Task: estimate the HSE06 (partly with r2SCAN force constants) + T-matrix and Boltzmann transport result for Mn substituting for Ga in beta-gallium sesquioxide (octahedral Ga site, charge +1, 3 unpaired electrons, no free-carrier scattering, 1e20 defects/cm³) (remark: the same calculation in r2SCAN missed its lab check on dopants that give free carriers; the defect's scattering is probably a little low; leaves out scattering by the defect's spin or reorientation).
Answer: average rate of phonon scattering by defects at 1.5 THz from bond-stiffness changes alone 0.32 ns⁻¹, average rate of phonon scattering by defects at 2 THz from bond-stiffness changes alone 1.6 ns⁻¹, average rate of phonon scattering by defects at 3 THz from bond-stiffness changes alone 7.7 ns⁻¹, average rate of phonon scattering by defects at 4 THz from bond-stiffness changes alone 31 ns⁻¹ and average rate of phonon scattering by defects at 6 THz from bond-stiffness changes alone 32 ns⁻¹

Task: estimate the HSE06 (partly with r2SCAN force constants) + T-matrix and Boltzmann transport result for B substituting for Ga in IGZO (R3m) (ordered model, charge +2, B relaxed off the site, no free-carrier scattering, 1e20 defects/cm³) (remark: the same calculation in r2SCAN missed its lab check on dopants that give free carriers; the defect's scattering is probably a little low; the real, disordered material conducts heat much less well).
Answer: average rate of phonon scattering by defects at 0.5 THz from bond-stiffness changes alone 0.099 ns⁻¹, average rate of phonon scattering by defects at 2 THz from bond-stiffness changes alone 62 ns⁻¹ and average rate of phonon scattering by defects at 4 THz from bond-stiffness changes alone 100 ns⁻¹